Within optB86b-vdW on r2SCAN geometries, Ni migration by the interstitial mechanism in HfB2 [P6/mmm] (remark: not checked against measurements) is found to have a migration barrier within the (001) plane of 1.89 eV, a barrier to long-range 3D migration of 2.30 eV, a true interstitial energy above the ground-state configuration on a host lattice site of 1.77 eV and a direct interstitial hopping barrier (no intermediate substitutional configuration) of 0.12 eV.
Diffusion of interstitial Ag in IrO2 [No. 136] was studied in PBEsol on r2SCAN geometries (remark: not checked against measurements; a structure wasn't relaxed in its final electronic state), where its migration energy along [001] equals 0.04 eV, its barrier to long-range 3D migration equals 2.52 eV and its solution energy at the highest saddle point, relative to bulk Ag equals 5.90 eV.
Pt migration by the vacancy mechanism in IrAl [Pm-3m] (on Ir's site, paired with a vacancy of Ir) was studied in optB86b-vdW on r2SCAN geometries (remark: not checked against measurements; an upper bound; activation energies built on it missed their lab check), where its barrier to long-range 3D migration equals 4.43 eV and its E_saddle,max (solute hops) − E_min (solute–vacancy pair) equals 3.36 eV.
Os migration by the vacancy mechanism in V2N [P-31m] (on V's site, paired with a vacancy of V) was studied in r²SCAN (remark: not checked against measurements; activation energies built on it missed their lab check), where its migration barrier within the (001) plane equals 2.94 eV, its Em (3D), upper bound equals 4.21 eV and its E_saddle,max (solute hops) − E_min (solute–vacancy pair) equals 2.94 eV.
Vacancy-mediated migration of Os in AlSc [No. 221] (starting from Os_Sc + V_Sc, lowest-energy pair with Os moved to the Al site) was studied in r²SCAN (remark: not checked against measurements; activation energies built on it missed their lab check), where its barrier to long-range 3D migration equals 1.87 eV and its E_saddle,max (solute hops) − E_min (solute–vacancy pair) equals 1.87 eV.
Within HSE06, N migration by the interstitial mechanism in theta-Al2O3 [C2/m] (path: the lowest for long-range travel along one line, charge -3) (remark: not checked against measurements) is found to have an E_mig of 1.45 eV.
Li migration by the interstitial mechanism in MoC [P-6m2] was studied in optB86b-vdW on r2SCAN geometries (remark: not checked against measurements), where its migration barrier within the (001) plane equals 3.68 eV, its Em (3D), upper bound equals 4.53 eV and its solution energy at the highest saddle point, relative to bulk Li equals 6.05 eV.
Au migration by the interstitial mechanism in BN [F-43m] (path: the lowest for long-range travel, charge -1) was studied in r²SCAN (remark: not checked against measurements), where its E_mig equals 5.52 eV, its migration volume (positive if pressure raises the barrier) equals 2.8 Å^3, its dE_m/dε for in-plane biaxial strain, (001) plane (ε > 0 in tension, min. over orientations) equals -217 meV/%, its dE_m/dε for in-plane biaxial strain, (001) plane (ε > 0 in tension, max. over orientations) equals 21 meV/%, its smallest signed change in migration barrier per unit tensile strain over all orientations, uniaxial stress along [110] equals -254 meV/% and its (∂Em/∂ε)_max over orientations, uniaxial stress along [110], tension positive equals 68 meV/%.
Within PBEsol on r2SCAN geometries, diffusion of interstitial Ge in CTi [No. 225] (remark: not checked against measurements) is found to have a barrier to long-range 3D migration of 4.08 eV, a solution energy at the highest saddle point, relative to bulk Ge of 9.88 eV, a true interstitial energy above the ground-state configuration on a host lattice site of 1.97 eV and a direct interstitial hopping barrier (no intermediate substitutional configuration) of 2.11 eV.
Within PBEsol on r2SCAN geometries, Y migration by the vacancy mechanism in CoSi2 [Fm-3m] (on Co's site, paired with a vacancy of Co) (remark: not checked against measurements; activation energies built on it missed their lab check) is found to have a barrier to long-range 3D migration of 2.76 eV and an E_saddle,max (solute hops) − E_min (solute–vacancy pair) of 2.81 eV.
diffusion of the Sc self-interstitial along the Σ3 (112)[1-10] symmetric tilt grain boundary in L12 Al3Sc was studied in r²SCAN (remark: not checked against measurements; a path might leave an antisite behind), where its migration barrier along [1-10] equals 2.39 eV.
Vacancy-mediated migration of Cd in CW [No. 187] (W-site substitutional–vacancy pair, vacancy also on the W site) was studied in optB86b-vdW on r2SCAN geometries (remark: not checked against measurements; activation energies built on it missed their lab check), where its migration barrier within the (001) plane equals 4.17 eV, its Em (3D), upper bound equals 4.32 eV and its E_saddle,max (solute hops) − E_min (solute–vacancy pair) equals 2.06 eV.
Within optB86b-vdW on r2SCAN geometries, vacancy-mediated migration of Zr in Mo3Si [No. 223] (Mo-site substitutional–vacancy pair, vacancy also on the Mo site) (remark: not checked against measurements; activation energies built on it missed their lab check) is found to have a barrier to long-range 3D migration of 3.45 eV and an E_saddle,max (solute hops) − E_min (solute–vacancy pair) of 3.38 eV.
Within RPBE on r2SCAN geometries, diffusion of interstitial Ir in CNb [No. 225] (remark: not checked against measurements; the ideal crystal is unstable in this method) is found to have a barrier to long-range 3D migration of 1.90 eV, a solution energy at the highest saddle point, relative to bulk Ir of 9.53 eV, a true interstitial energy above the ground-state configuration on a host lattice site of 0.34 eV and a direct interstitial hopping barrier (no intermediate substitutional configuration) of 1.56 eV.
Within optB86b-vdW on r2SCAN geometries, vacancy-mediated migration of Rh in B2Zr [No. 191] (Zr-site substitutional–vacancy pair, vacancy also on the Zr site) (remark: not checked against measurements; activation energies built on it missed their lab check) is found to have a migration barrier within the (001) plane of 4.68 eV and an E_saddle,max (solute hops) − E_min (solute–vacancy pair) of 2.50 eV.
Within RPBE, diffusion of the N vacancy along the Σ5 (310)[001] symmetric tilt grain boundary in rock-salt ZrN (remark: not checked against measurements) is found to have a migration barrier along [001] of 1.95 eV, a migration barrier along [1-30] of 2.24 eV, a minimum migration barrier over directions, relative to the bulk value of -1.27 eV and a migration barrier in the easiest direction minus the bulk's, plus the segregation energy of -1.59 eV.
diffusion of the pair of substitutional Cl and a vacancy on Al sites along the Σ5 (310)[001] symmetric tilt grain boundary in CsCl-type NiAl was studied in RPBE (remark: not checked against measurements; a path might leave an antisite behind; a lower path may exist), where its migration barrier along [1-30] equals 3.06 eV, its minimum migration barrier over directions, relative to the bulk value equals -0.66 eV and its migration barrier in the easiest direction minus the bulk's, plus the segregation energy equals -2.72 eV.
diffusion of the O self-interstitial along the Σ5 (310)[001] symmetric tilt grain boundary in rock-salt MgO (defect charge -2) was studied in DD-PBE0 (remark: the same calculation in r2SCAN missed its lab check; no finite-size charge correction), where its migration barrier along [001] equals 0.42 eV, its migration barrier along [1-30] equals 2.74 eV and its minimum migration barrier over directions, relative to the bulk value equals 0.08 eV.
Diffusion of interstitial Cr in NTi [No. 225] was studied in RPBE on r2SCAN geometries (remark: not checked against measurements), where its barrier to long-range 3D migration equals 0.60 eV and its solution energy at the highest saddle point, relative to bulk Cr equals 7.81 eV.
Within HSE06, diffusion of the Ga(Sc)-V(Sc) complex in cubic O3Sc2 [No. 206] (path: the lowest for long-range travel, charge -3) (remark: not checked against measurements) is found to have an E_mig of 2.32 eV.
Within PBEsol on r2SCAN geometries, vacancy-mediated migration of Ga in NTa [No. 189] (Ta-site substitutional–vacancy pair, vacancy also on the Ta site) (remark: not checked against measurements; activation energies built on it missed their lab check) is found to have a migration barrier within the (001) plane of 4.37 eV, an Em (3D), upper bound of 5.18 eV and an E_saddle,max (solute hops) − E_min (solute–vacancy pair) of 3.99 eV.
Within optB86b-vdW on r2SCAN geometries, vacancy-mediated migration of Os in Ti [No. 194] (Ti-site substitutional–vacancy pair, vacancy also on the Ti site) (remark: not checked against measurements; a lower path may be missing) is found to have a migration barrier within the (001) plane of 0.89 eV, an Em (3D), upper bound of 1.02 eV and an E_saddle,max (solute hops) − E_min (solute–vacancy pair) of 0.89 eV.
Vacancy-mediated migration of Rh in Si2Ta [No. 180] (Ta-site substitutional–vacancy pair, vacancy also on the Ta site) was studied in PBEsol on r2SCAN geometries (remark: not checked against measurements; an upper bound; a lower path may be missing; activation energies built on it missed their lab check), where its barrier to long-range 3D migration equals 5.51 eV and its E_saddle,max (solute hops) − E_min (solute–vacancy pair) equals 3.65 eV.
Ni migration by the interstitial mechanism in HfC [Fm-3m] was studied in RPBE on r2SCAN geometries (remark: not checked against measurements), where its barrier to long-range 3D migration equals 1.15 eV and its solution energy at the highest saddle point, relative to bulk Ni equals 6.06 eV.